Simulation summary

[ωB97M(2)//PBE0-D3(BJ)] gas-phase reaction Zr(NMe2)(OiPr)3 → Zr(OiPr)3 + NMe2 (remark: not checked against measurements): bond dissociation enthalpy, ΔH_298 = 358.5 kJ/mol